Simulation summary

α-Al2O3 in R-3c, Hf on Al's site next to Si on Al's site, charge +1, spin 1/2, about C3 symmetry, nucleus: Al with 6 O at 1.80 to 2.10 Å, 2.94 Å from the atom with the most spin, mean of 3 alike by r²SCAN on HSE06 geometries (remark: this charge is never the stable one; the isotropic part lacks core polarization) => isotropic ²⁷Al hyperfine coupling a -2.98 MHz, axial ²⁷Al hyperfine coupling b (A∥ = a + 2b) 0.58 MHz
2H-aluminum nitride, Zr–Be defect pair (Zr_Al–Be_Al), charge +1, spin 1/2, about C1 symmetry, nucleus: Al with 4 N at 1.87 to 1.90 Å, 1.89 Å from the atom with the most spin, the lower in isotropic coupling's size of 2 such by HSE (remark: the isotropic part lacks core polarization) => isotropic ²⁷Al hyperfine coupling a -27.4 MHz, axial ²⁷Al hyperfine coupling b (A∥ = a + 2b) 1.06 MHz